First-principles data

PBE0 predicts that GeSi2O6 (C222) has a calculated band gap of 7.1 eV.
HSE06@PBE predicts that CO2 (Fd-3m) has a calculated band gap of 5.9 eV.
HSE06@PBE predicts that GaBS2 (#187) (+2.4% (0001) biaxial strain, out-of-plane dimension fixed) has a calculated band gap of 2.3 eV.
HSE06 predicts that AuGaCl4 (C2/m) has a calculated band gap of 2.4 eV.
PBE predicts that CdZnO2 (#65) (remark: doubtful: the gap is so narrow that the bands may be crossed or inverted) has a calculated band gap of 0.1 eV.
revTPSS gives K2HfMoO6 (#123) a calculated band gap of 0.0 eV.
PBE gives ZnCd3Se4 (P-43m) a calculated band gap of 0.6 eV.
PBE+D3(BJ) predicts that BiVSe2Te2 (#10) has a calculated band gap of 0.0 eV.
vdW-DF predicts that rock-salt ZrN (Fm-3m) (+4.5% biaxial strain in the (110) plane) has a calculated band gap of 0.0 eV. Experimentally, unstrained ZrN (NaCl type, Fm-3m) has a band gap of 0 eV (a metal, no gap).
HSE06 predicts that W2MoSi6 (#21) (biaxial ε∥ = +1.2%, (100) plane) has a calculated band gap of 0.3 eV.
LAK predicts that ZrTa3Nb4N8 (P3m1) (+1% biaxial strain in the (0001) plane) has a calculated band gap of 0.0 eV.
PBE predicts that TaNbP2 (#44) (under +4.5% shear between [010] and [001]) has a calculated band gap of 0.0 eV.